| compound | functional | remark | result |
|---|---|---|---|
| individual Ag adatom at the Pt(111) B-step with triangular microfacets | transition-state theory on PBEsol | the same calculation in r2SCAN+rVV10 missed its lab check on barriers | per-path rate constant for adatom hopping on the terrace at 25 °C 1.5e+10 s⁻¹; per-path rate constant for adatom hopping on the terrace at 100 °C 3.8e+10 s⁻¹ |
| lone Pt adatom at a square-microfaceted A step on Ag(111) | transition-state theory on PBEsol with r²SCAN+rVV10's prefactor | the same calculation in r2SCAN+rVV10 missed its lab check on barriers; the adatom is metastable, as it's lower once it enters or rearranges the surface; only a scale, as the barrier is under 3 kT | per-path rate constant for adatom hopping on the terrace at 100 °C 9.5e+10 s⁻¹; per-path rate constant for adatom hopping on the terrace at 250 °C 2e+11 s⁻¹; per-path rate constant for adatom hopping on the terrace at 400 °C 3.1e+11 s⁻¹ |
| a single Co adatom at a close-packed step of Ni(100) | transition-state theory on r²SCAN+rVV10 with RPBE's prefactor | this method missed its lab check on barriers | per-path rate constant for adatom hopping on the terrace at 25 °C 1.2 s⁻¹; per-path rate constant for adatom hopping on the terrace at 100 °C 410 s⁻¹; per-path rate constant for adatom hopping on the terrace at 250 °C 310000 s⁻¹; per-path rate constant for adatom hopping on the terrace at 400 °C 1.2e+07 s⁻¹ |
| individual Pd adatom at the Au(111) B-step with triangular microfacets | transition-state theory on PBEsol with r²SCAN+rVV10's prefactor | the same calculation in r2SCAN+rVV10 missed its lab check on barriers | per-path rate constant for adatom hopping on the terrace at 25 °C 3.9e+10 s⁻¹; per-path rate constant for adatom hopping on the terrace at 100 °C 8.8e+10 s⁻¹ |
| individual Fe adatom at the Ru(0001) B-step with triangular microfacets | transition-state theory on PBEsol | the same calculation in r2SCAN+rVV10 missed its lab check on barriers | per-path rate constant for adatom hopping on the terrace at 25 °C 2.2e+07 s⁻¹; per-path rate constant for adatom hopping on the terrace at 100 °C 2.4e+08 s⁻¹; per-path rate constant for adatom hopping on the terrace at 250 °C 3.6e+09 s⁻¹; per-path rate constant for adatom hopping on the terrace at 400 °C 1.6e+10 s⁻¹ |
| individual Bi adatom at the Pd(111) B-step with triangular microfacets | transition-state theory on RPBE with PBEsol's prefactor | the same calculation in r2SCAN+rVV10 missed its lab check on barriers; the slab's magnetism may be an artefact | per-path rate constant for adatom hopping on the terrace at 25 °C 2.8e+10 s⁻¹; per-path rate constant for adatom hopping on the terrace at 100 °C 6.3e+10 s⁻¹ |
| lone Ag adatom at a square-microfaceted A step on Cu(111) | transition-state theory on PBEsol with r²SCAN+rVV10's prefactor | the same calculation in r2SCAN+rVV10 missed its lab check on barriers; only a scale, as the barrier is under 3 kT | per-path rate constant for adatom hopping on the terrace at 25 °C 1.8e+11 s⁻¹; per-path rate constant for adatom hopping on the terrace at 100 °C 2.6e+11 s⁻¹; per-path rate constant for adatom hopping on the terrace at 250 °C 4.1e+11 s⁻¹; per-path rate constant for adatom hopping on the terrace at 400 °C 5.2e+11 s⁻¹ |
| a single Ti adatom at a close-packed step of V(110) | transition-state theory on PBEsol | the same calculation in r2SCAN+rVV10 missed its lab check on barriers; only a scale, as the barrier is under 3 kT | per-path rate constant for adatom hopping on the terrace at 400 °C 3.3e+11 s⁻¹ |
| lone Cr adatom at a square-microfaceted A step on Co(0001) | transition-state theory on RPBE | the same calculation in r2SCAN+rVV10 missed its lab check on barriers; functionals disagree on its spin; only a scale, as the barrier is under 3 kT | per-path rate constant for adatom hopping on the terrace at 100 °C 1.1e+11 s⁻¹; per-path rate constant for adatom hopping on the terrace at 250 °C 2.5e+11 s⁻¹; per-path rate constant for adatom hopping on the terrace at 400 °C 4e+11 s⁻¹ |